With PBEsol at r²SCAN's lattice, we obtain for a substitutional Sc impurity at the Si site paired with a C self-interstitial in 4H-SiC [P6<sub>3</sub>mc, hexagonal] (4H, q = -2, Cs symmetry) a d(C–C) at the defect of 1.383 angstrom.